{"formula": "Sr8Pd5Au", "sg": "I-4", "case": "substitutional silver impurity at the palladium site (site 1 of 2), doped with 5% silver", "xc": "HSE06", "density of states within about 0.4 eV of the Fermi energy [states/eV per atom]": 0.409}
{"formula": "Ga5AlP4As2", "sg": "Cm", "xc": "HSE06", "calculated E_g^dir [eV]": 2.154}
{"formula": "CdZn2S3", "sg": "R3m", "xc": "HISS", "calculated E_g^dir [eV]": 3.135}
{"formula": "K2MgH3F", "sg": "Immm", "case": "(010) surface, 10.1 Å film", "xc": "PBEsol", "surface energy γ [J m-2]": 0.40}
{"formula": "Na2ThF6", "sg": "P-31m", "case": "(11-20) surface, 5.6 Å film", "xc": "r²SCAN", "electron affinity χ [eV]": 1.62}
{"formula": "Ag3PS4", "sg": "Pmn21", "case": "substitutional indium impurity at the silver site (site 1 of 2), site fraction 1/12", "xc": "PBEsol", "substitution energy E_sub [eV]": 0.08}
{"formula": "HfTa2TiSe8", "sg": "Cm", "case": "2D slab, 1 layer thick", "xc": "rVV10", "density of states within about 0.2 eV of the Fermi energy [states/eV per atom]": 0.506}
{"formula": "ZrIn2Al", "sg": "I4/mmm", "case": "(100)-oriented surface, 6.2 Å slab", "xc": "PBEsol", "density of states within about 0.2 eV of the Fermi energy [states/eV per atom]": 0.701}